DFT results

Compound & Space group & System & Theory & Remark & Result \\
\hline
Ga–O bond cleavage in Ga(OH)$_{2}$(H$_{2}$O)-OGa(OH)$_{2}$(H$_{2}$O) (a cluster model of Ga$_{2}$O$_{3}$) by F⁻ in aqueous solution & - & explicit solvation by 3 further H2O, 1 mol dm⁻³ etchant, mechanism in which the metal first coordinates the new ligand & LC-ωPBE-D3(BJ)/SMD//B3LYP-D4 & this method missed its lab check; includes the metal's uptake of water; the metal may hold too few waters; forms with a further bridge, which can be much lower, were left out & activation free energy from the separated reactants to the first transition state (Ga–F bond formation) at 25 °C 32.6 kJ/mol \\
Al$_{3}$Hf & I4/mmm, tetragonal & freestanding 1.11 nm (001) film, D0_22, 5-layer slab with Al termination on both sides & PBEsol on rescaled r²SCAN geometries & this method missed its lab check on elements' work functions & WF 4.31 eV \\
amorphous In-Ga-Zn-O (In:Ga:Zn = 2:1:3) & - & O atom (bonded to 1 In, 1 Ga and 2 Zn; 2.81 Å from the defect) at an O vacancy (charge 0; the missing O was bonded to 2 In and 1 Zn; nearest metals Zn at 1.3 Å, In at 2.1 Å, In at 2.2 Å, Ga at 2.9 Å and Ga at 3.0 Å) & r2SCAN meta-GGA & such values missed their lab check; a learned potential made the glass & ¹⁷O NMR quadrupolar coupling parameter C_Q 2.07 MHz; asymmetry parameter η of the electric field gradient tensor 0.25 \\
OH/NH-terminated β-Si$_{3}$N$_{4}$(0001) with 6.0 OH nm⁻² and 6.0 NH nm⁻² & - & C atom (in C11H24HfN3; bonded to H, 2 C and Hf; one of 5 alike) of reacted HfCp(NMe2)3 (turned into C11H24HfN3 (with H from the slab, on O)), adsorption density 0.67 nm⁻² & r²SCAN ΔSCF on r²SCAN+rVV10 geometries & not checked against measurements; the surface is metastable, as it has a lower form; other products may be lower & C 1s core-level shift (CLS) referenced to the C atom with H, 2 C and Hf neighbors in an isolated HfCp(NMe2)3 molecule -0.25 eV; initial-state part of the C 1s shift (relative to C bonded to H, 2 C and Hf in gaseous HfCp(NMe2)3) 0.62 eV; ΔE$_{FS}$, final-state contribution to the C 1s BE shift relative to C bonded to H, 2 C and Hf in gaseous CpHf(NMe2)3 -0.87 eV \\
ordered Ga$_{0.25}$Al$_{0.75}$P & P$\bar{4}$3m, cubic & Sb$_\text{Ga}$, chemically ordered alloy, elemental reservoirs (Δμ$_{i}$ = 0 for all species) & r²SCAN with HSE06 band edges & not checked against measurements & defect formation energy at mid-gap 2.64 eV; favored charge state for the Fermi level at the gap center 1 e \\
α-cristobalite SiO$_{2}$(101) with 4.9 Si-H per nm² and adsorbed HBr & - & adsorbed without dissociation, 0.61/nm² & RPBE-D3//r²SCAN+rVV10 & not checked against measurements & adsorption energy, defined as E(adsorbate/surface) − E(surface) − E(free adsorbate) -0.25 eV \\
GeSe with an amorphous structure & - & reaction Ge-Se + H2 → Ge-H + H-Se of one molecule with one Ge-Se bond, attack on Ge bonded to 2 Se and 2 Ge at one representative 2.38 Å bond, leaving Se bonded to 2 Ge, 105° bond angle at that Se & rev-vdW-DF2 on r²SCAN+rVV10 geometries & the same calculation in r2SCAN+rVV10 missed its lab check on reaction energies; a learned potential made the glass & energy of the product minus that of the free molecule plus the empty glass 1.23 eV \\
α-Al2O3 & R-3c & Zn on Al's site next to Zr on Al's site, charge -1, spin 1/2, about C1 symmetry, nucleus: Al with 6 O at 1.85 to 2.01 Å, 3.52 Å from the atom with the most spin & PBEsol on HSE06 geometries & the isotropic part lacks core polarization & isotropic component of the aluminum-27 hyperfine interaction 25.3 MHz; ²⁷Al anisotropic hyperfine constant b (A∥ = a + 2b) 1.42 MHz \\
hydroxylated rutile-phase SnO$_{2}$(110) bearing 4.7 terminal and 4.7 bridging OH groups per nm² & - & reaction O-ZnCl* + H2O → O-Zn(OH)* + HCl (co-reactant's ligand exchange; following O-H* + ZnCl2 → O-ZnCl* + HCl; the grafted Zn is bonded to one O and one OH of the surface), periodic surface cell, 1.29 nm² & HSE06-D3(BJ)//r²SCAN+rVV10 & not checked against measurements; other bonds change too; sensitive to the slab's thickness & reaction energy from separated reactants to separated products 0.86 eV \\
(110) face of In$_{0.5}$Ga$_{0.5}$As with no preadsorbed species & - & etch step CH3Cl(g) → CH3 (on 1 As) + Cl (on 1 In) (CH3Cl breaking its C-Cl bond), supercell cross-section 1.46 nm² & transition-state theory on rev-vdW-DF2//r²SCAN+rVV10 & not checked against measurements; the alloy is an ordered stand-in & log₁₀ of the barrier-crossing rate (s⁻¹ per free site) from the gas phase at 25 °C and 1 Torr -0.4; log₁₀ of the barrier-crossing rate (s⁻¹ per free site) from the gas phase at 250 °C and 1 Torr 0.7; log₁₀ of the barrier-crossing rate (s⁻¹ per free site) from the gas phase at 600 °C and 1 Torr 1.5; common logarithm of the rate coefficient in s⁻¹ for crossing the barrier from the adsorbed state at 25 °C 2.3; common logarithm of the rate coefficient in s⁻¹ for crossing the barrier from the adsorbed state at 250 °C 6.4; common logarithm of the rate coefficient in s⁻¹ for crossing the barrier from the adsorbed state at 600 °C 8.7 \\
SiGe (F-43m) with Mg on 3.12% of the Ge sites (7.3×10²⁰ cm⁻³) & - & ordered alloy, periodic array of neutral dopants, at the undoped r2SCAN lattice, no spin-orbit coupling & LAK on r²SCAN geometries & not checked against measurements; its carriers are neither clearly free nor bound & shift of the conduction band minimum on doping, referenced to the host atomic cores 0.071 eV; unfolded spectral weight of the conduction band minimum 96 %; proportion of the CBM wavefunction residing on Mg 0.3 %; energy of the minority-spin conduction band edge relative to the majority-spin edge 0.018 eV \\
otherwise pristine AlAs(110) surface & - & reaction AsH3(g) + Cl* → AsH2* + HCl(g) (exchange with a surface group; the molecule's H atom bonds to the surface group's Cl atom, and the rest of the molecule stays on the surface) at a surface Al atom, a neighbouring As is H-terminated, 1.36 nm² supercell & r²SCAN+rVV10 & - & vibrational zero-point contribution to the adsorption energy ΔE$_{ads}$ in the pre-reaction complex 0.06 eV; ΔZPE (separated reactants → separated products) -0.03 eV \\
4H-silicon carbide & P6$_{3}$mc, hexagonal & S$_\text{C}$–N$_\text{i}$ center, C(h) site, total magnetization 1 μ_B (q = 0) and 0 μ_B (q = -1), metastable structure at q = -1 & HISS & one charge is never the lowest (negative U); such values missed their lab check & full width at half maximum of the emission band at 0 K for hole capture at charge -1 0.51 eV \\
gas-phase dissociation Se(NEtMe)2⁺ → Se(NEtMe) + NEtMe⁺ (rearranged) & - & - & ωB97M-V//ωB97X-D3(BJ) & not checked against measurements; the ion is at best metastable & dissociation energy at 0 K -0.18 eV \\
isolated In adatom on H-terminated Si(100)-(2×1) (one H per dimer atom) & - & - & DFT (PBEsol) & the same calculation in r2SCAN+rVV10 missed its lab check on barriers & surface migration energy by the hopping mechanism, easiest direction 0.262 eV; second-lowest directional hopping barrier for surface diffusion 0.462 eV \\
uncovered (110) face of molybdenum & - & surface Mo atom (bonded to 10 Mo, and to Cl of the adsorbate; 0.1 Å above the adsorbate-free surface's top heavy atom; one of 2 alike) beside intact adsorbed SiMeCl3, adsorption density 0.89 nm⁻² & r²SCAN ΔSCF on r²SCAN+rVV10 geometries & its lab check passed, but had no case like this; at best metastable, as a reacted form is lower & BE(Mo 3d5/2) relative to the Fermi edge with single-line experimental calibration 227.74 eV; Mo 3d5/2 CLS relative to the substrate component -0.16 eV; initial-state contribution to the Mo 3d5/2 core-level shift relative to the substrate peak -0.01 eV; final-state component of the Mo 3d5/2 CLS (referenced to the substrate line) -0.15 eV \\